Crystal & Case & Theory & Result \\
\hline
protonolysis reaction Sn(OH)$_3$Cl(g) + H$_2$O(g) → Sn(OH)$_4$(g) + HCl(g) & - & ωB97X-D3(BJ) & Sn-Cl distance (reacting bond in the first reactant) 2.29 Å; Sn-Cl Mayer bond order (reacting bond in the first reactant) 1.00; Hirshfeld charge on the Sn in the first reactant 0.76 e; H-O distance (reacting bond in the second reactant) 0.96 Å; H-O Mayer bond order (reacting bond in the second reactant) 1.00 \\
bimolecular gas-phase exchange SnCl$_2$ + SiH$_2$I$_2$ → SnClI + SiH$_2$ClI & - & ωB97X-D3(BJ) & Sn-Cl distance (reacting bond in the first reactant) 2.35 Å; Sn-Cl Mayer bond order (reacting bond in the first reactant) 1.01; Hirshfeld charge on the Sn in the first reactant 0.49 e; Si-I distance (reacting bond in the second reactant) 2.41 Å; Si-I Mayer bond order (reacting bond in the second reactant) 1.18; Hirshfeld charge on the Si in the second reactant 0.24 e \\
SnCl$_2$ + SiCl$_3$ → SnCl + SiCl$_4$ (abstraction, gas phase) & - & ωB97X-D3(BJ) & Sn-Cl distance (reacting bond in the first reactant) 2.35 Å; Sn-Cl Mayer bond order (reacting bond in the first reactant) 1.01; Hirshfeld charge on the Sn in the first reactant 0.49 e \\
pre-reaction complex of the gas-phase protolysis Sn(NH$_2$)Cl$_3$ + NH$_3$ → Sn(NH$_2$)$_2$Cl$_2$ + HCl & singlet & ωB97X-D3(BJ) & Sn-Cl distance (bond that the reaction breaks) 2.32 Å; Sn-Cl Mayer bond order (bond that the reaction breaks) 0.94; H-N distance (bond that the reaction breaks) 1.02 Å; H-N Mayer bond order (bond that the reaction breaks) 0.97; Sn-N distance (bond that the reaction forms) 2.38 Å; Sn-N Mayer bond order (bond that the reaction forms) 0.39 \\
protonolysis reaction Sn(CH$_3$)Cl$_3$(g) + HCl(g) → SnCl$_4$(g) + CH$_4$(g) & - & ωB97X-D3(BJ) & Sn-Cl distance (new bond in the first product) 2.27 Å; Sn-Cl Mayer bond order (new bond in the first product) 1.04; Hirshfeld charge on the Sn in the first product 0.56 e; H-C distance (new bond in the second product) 1.10 Å; H-C Mayer bond order (new bond in the second product) 1.00 \\
Sn(CH$_3$)Cl$_3$ + Al(CH$_3$)$_3$ → Sn(CH$_3$)$_2$Cl$_2$ + Al(CH$_3$)$_2$Cl TS (ligand exchange, gas phase) & singlet path & ωB97X-D3(BJ) & Sn-Cl distance (breaking bond) 2.55 Å; Sn-Cl Mayer bond order (breaking bond) 0.53; Al-C distance (breaking bond) 2.16 Å; Al-C Mayer bond order (breaking bond) 0.52; Sn-C distance (forming bond) 2.36 Å; Sn-C Mayer bond order (forming bond) 0.63 \\